Simulation summary

- orthorhombic TaNbAsP [Pmm2, orthorhombic]: SevenNet-l3i5 (machine-learned potential) enthalpy of formation -0.8 eV per atom
- triclinic HHgCl3 [P-1, triclinic], at 3 GPa: HSE06+D3 volume 22 Å³ per atom
- trigonal Ba3HfZrTiO9 [P3m1, trigonal], -1% biaxial strain in the (0001) plane: PBEsol (remark: without LO-TO splitting) ω_max(Γ) 803 cm^-1
- cubic K4AuCl3 [Pm-3m, cubic]: PBEsol electron band mass 0.63 m_e